First-principles data

Zn2RhBa [#166] | BEEF-vdW | volume 24.5 Å³ per atom
Ba2CN2F2 [#164] | revTPSS | volume 20.2 Å³ per atom
AlGaS3 [#9] | PET-OMAD-S (machine-learned potential) | volume 21.3 Å³ per atom
SnSi2Ge3 [#8], -2% biaxial strain in the (001) plane | rVV10 | volume 24.4 Å³ per atom
L21 GaFe2Mn [#225] | DFT-PBEsol (remark: not the ground state) | volume 11.0 Å³ per atom
RhCsKRbH6 [#156] | DFT-PBEsol | volume 22.3 Å³ per atom
MgPb2Sn2Te5 [Imm2] | TM | volume 31.2 Å³ per atom
Ga4InMgS8 [#216] | DFT-PBEsol | volume 19.8 Å³ per atom